Computed values

Calculations on NbTe2H [R3m] with r2SCAN+D3(BJ) yield a density of 7.122 g/cm³, a mean distance to the nearest neighbour of 2.449 Å, a lattice constant a of 3.583 Å, a lattice constant c of 21.96 Å and a mean distance from the Te site to its 6 nearest neighbours of 2.832 Å.
Calculations on Ba2La4S5O3 [Cm] with DFT (r2SCAN) yield a density of 4.495 g/cm³, a mean distance to the nearest neighbour of 2.598 Å, a lattice constant a of 13.53 Å, a lattice constant b of 7.958 Å, a lattice constant c of 8.800 Å and a β of the conventional cell of 125.9 °.
Calculations on Cu2CdZrS2Se2 [Fmm2, orthorhombic] with DFT (r2SCAN) yield a density of 5.036 g/cm³, a mean distance to the nearest neighbour of 2.387 Å, a lattice constant a of 8.054 Å, a lattice constant b of 8.136 Å, a lattice constant c of 11.13 Å and a mean distance from the Zr site to its 4 nearest neighbours of 2.495 Å.
With DFT (r2SCAN), we obtain for Fr2KSbH2F4 [I4/mmm, tetragonal] a density of 5.215 g/cm³, a mean distance to the nearest neighbour of 2.460 Å, a lattice constant a of 6.757 Å, a lattice constant c of 9.553 Å and a mean distance from the Sb site to its 6 nearest neighbours of 2.187 Å.
With DFT (r2SCAN), we obtain for LuZn2SbSO5 [P1, triclinic] a density of 6.882 g/cm³, a mean distance to the nearest neighbour of 2.027 Å, a lattice constant a of 5.341 Å, a lattice constant b of 5.520 Å, a lattice constant c of 5.690 Å and a mean distance from the Lu site to its 5 nearest neighbours of 2.229 Å.
With DFT (r2SCAN), we obtain for CaHgO2 [R-3m] a density of 6.483 g/cm³, a mean distance to the nearest neighbour of 2.081 Å, a lattice constant a of 3.586 Å, a lattice constant c of 18.82 Å and a mean distance from the Ca site to its 6 nearest neighbours of 2.369 Å.
Calculations on HfWTi2Si4 (hafnium tungsten titanium silicide) [Pmm2, orthorhombic] with DFT (r2SCAN) yield a density of 7.603 g/cm³, a mean distance to the nearest neighbour of 2.627 Å, a lattice constant a of 3.087 Å, a lattice constant b of 8.148 Å, a lattice constant c of 4.953 Å and a mean distance from the Hf site to its 12 nearest neighbours of 2.849 Å.
With DFT (PBEsol), we obtain for Ti6HfV2In3 [Cmmm] a density of 7.273 g/cm³, a mean distance to the nearest neighbour of 2.741 Å, a lattice constant a of 4.641 Å, a lattice constant b of 13.90 Å, a lattice constant c of 6.456 Å and a mean distance from the V site to its 8 nearest neighbours of 2.707 Å.
Calculations on PbZn4S3Se2 [C2/m, monoclinic] with DFT (r2SCAN) yield a density of 6.046 g/cm³, a mean distance to the nearest neighbour of 2.533 Å, a lattice constant a of 12.42 Å, a lattice constant b of 3.717 Å, a lattice constant c of 9.666 Å and a β of the conventional cell of 117.2 °.
With DFT (r2SCAN), we obtain for LaCu3B (lanthanum copper boride) [Pm-3m, cubic] a density of 7.436 g/cm³, a mean distance to the nearest neighbour of 2.293 Å, a lattice constant a of 4.236 Å and a mean distance from the Cu site to its 2 nearest neighbours of 2.118 Å.
Calculations on VWS2Te2 [P3m1, trigonal] with r2SCAN+rVV10 yield a density of 7.079 g/cm³, a mean distance to the nearest neighbour of 2.498 Å, a lattice constant a of 3.371 Å, a lattice constant c of 13.21 Å and a mean distance from the V site to its 3 nearest neighbours of 2.354 Å.
Calculations on InGa2SbAs2 [Cm, monoclinic] with DFT (r2SCAN) yield a density of 5.477 g/cm³, a mean distance to the nearest neighbour of 2.517 Å, a lattice constant a of 13.95 Å, a lattice constant b of 4.219 Å, a lattice constant c of 5.985 Å and a β of the conventional cell of 115.1 °.
Calculations on Hf2HgI2Br2 [C2/m, monoclinic] with DFT (r2SCAN) yield a density of 7.089 g/cm³, a mean distance to the nearest neighbour of 2.940 Å, a lattice constant a of 19.57 Å, a lattice constant b of 3.579 Å, a lattice constant c of 6.529 Å and a β of the conventional cell of 95.76 °.
Calculations on AlLaNi2As2 [P-3m1] with DFT (r2SCAN) yield a density of 7.144 g/cm³, a mean distance to the nearest neighbour of 2.556 Å, a lattice constant a of 4.055 Å, a lattice constant c of 7.069 Å and a mean distance from the Al site to its 12 nearest neighbours of 2.677 Å.
With DFT (r2SCAN), we obtain for PtNiCuAl3 intermetallic [P4mm, tetragonal] a density of 8.454 g/cm³, a mean distance to the nearest neighbour of 2.545 Å, a lattice constant a of 2.979 Å, a lattice constant c of 8.816 Å and a mean distance from the Pt site to its 14 nearest neighbours of 2.783 Å.
Calculations on In2Ga2As3Sb [Cmm2, orthorhombic] with DFT (r2SCAN) yield a density of 5.480 g/cm³, a mean distance to the nearest neighbour of 2.553 Å, a lattice constant a of 8.449 Å, a lattice constant b of 8.492 Å, a lattice constant c of 6.044 Å and a mean distance from As to its 4 nearest neighbours of 2.576 Å.